{"formula": "RuAg", "sg": "Pm-3m", "xc": "DFT-r2SCAN", "density [g/cm³]": 11.33, "mean distance to the nearest neighbour [Å]": 2.710, "lattice constant a [Å]": 3.129, "mean distance from the Ag site to its 8 nearest neighbours [Å]": 2.710}
{"formula": "monoclinic Ir2Sb3N", "sg": "No. 4", "xc": "DFT-HSE06", "calculated band gap [eV]": 0.00}
{"formula": "tetragonal Sc2W", "sg": "No. 139", "xc": "DFT-HSE06", "density of states within about 0.2 eV of the Fermi level [states/eV per atom]": 1.237, "mean Fermi velocity [10⁵ m/s]": 3.636}
{"formula": "monoclinic Hf2ZrTiO8", "sg": "No. 12", "case": "+1.5% biaxial strain in the (001) plane", "xc": "evGW0@r2SCAN", "calculated smallest direct gap [eV]": 4.707}